DFT results

We ran PBEsol on AlIn5N4As2 [Cm, No. 8] and found that its density is 6.136 g/cm³, its mean distance to the nearest neighbour is 2.146 Å, its lattice constant a is 6.413 Å, its lattice constant b is 11.23 Å, its lattice constant c is 6.443 Å and its β of the conventional cell is 109.8 °. When PbZrO3 [Pnma] is calculated with r2SCAN, the density is 8.133 g/cm³, the mean distance to the nearest neighbour is 2.194 Å, the lattice constant a is 5.855 Å, the lattice constant b is 8.269 Å, the lattice constant c is 5.843 Å and the shortest distance from Pb to another atom is 2.540 Å. Experiment gives PbZrO3 (Pbam) a density of 8.3 g/cm³. When Zr2S3Se [P-3m1, No. 164] is calculated with PBE+D3(BJ), the density is 4.459 g/cm³, the mean distance to the nearest neighbour is 2.594 Å, the lattice constant a is 3.573 Å, the lattice constant c is 24.09 Å and the mean distance from the Zr site to its 6 nearest neighbours is 2.607 Å. We ran PBE on Ta3TiO8 [P4/mmm, No. 123] and found that its density is 9.643 g/cm³, its mean distance to the nearest neighbour is 2.113 Å, its lattice constant a is 3.525 Å, its lattice constant c is 9.960 Å and its mean distance from the Ti site to its 8 nearest neighbours is 2.189 Å. We ran PBE on AlRu [P-6m2, No. 187] and found that its density is 7.530 g/cm³, its mean distance to the nearest neighbour is 2.567 Å, its lattice constant a is 2.891 Å, its lattice constant c is 3.901 Å and its mean distance from the Ru site to its 12 nearest neighbours is 2.729 Å. Experimentally, AlRu (CsCl type (B2), Pm-3m) has a density of 7.87 g/cm³ (theoretical density). We ran PBEsol on AlIn2N2As [P3m1, No. 156] and found that its density is 5.842 g/cm³, its mean distance to the nearest neighbour is 2.123 Å, its lattice constant a is 3.216 Å, its lattice constant c is 11.41 Å and its mean distance from the N site to its 4 nearest neighbours is 2.052 Å. We ran PBEsol on ZrNbN2 [P-6m2, No. 187] and found that its density is 7.812 g/cm³, its mean distance to the nearest neighbour is 2.234 Å, its lattice constant a is 3.008 Å, its lattice constant c is 5.756 Å and its mean distance from the Nb site to its 6 nearest neighbours is 2.213 Å. When NbWS2Se2 [P3m1, No. 156] is calculated with rev-vdW-DF2, the density is 6.950 g/cm³, the mean distance to the nearest neighbour is 2.490 Å, the lattice constant a is 3.309 Å, the lattice constant c is 12.57 Å and the mean distance from the Nb site to its 6 nearest neighbours is 2.526 Å. We ran PBEsol on Co2Fe3Pt3 [P-4m2, No. 115] and found that its density is 14.22 g/cm³, its mean distance to the nearest neighbour is 2.589 Å, its lattice constant a is 3.678 Å, its lattice constant c is 7.513 Å and its mean distance from the Pt site to its 8 nearest neighbours is 2.598 Å. When rutile-type SiO2 (under 1.5 GPa) is calculated with PBE, the density is 4.152 g/cm³, the mean distance to the nearest neighbour is 1.773 Å and the shortest distance from Si to another atom is 1.773 Å. As measured, SiO2 (stishovite, P42/mnm) at ambient pressure has a density of 4.287 g/cm³ (X-ray density). We ran PBE on AlNbC2 [R-3m] and found that its density is 5.666 g/cm³, its mean distance to the nearest neighbour is 2.186 Å, its lattice constant a is 3.124 Å, its lattice constant c is 14.97 Å and its mean distance from the Al site to its 6 nearest neighbours is 2.180 Å. When Mn2CuAsSe4 [Cm, No. 8] is calculated with PBEsol, the density is 5.205 g/cm³, the mean distance to the nearest neighbour is 2.404 Å, the lattice constant a is 13.90 Å, the lattice constant b is 4.029 Å, the lattice constant c is 6.451 Å and the β of the conventional cell is 94.92 °.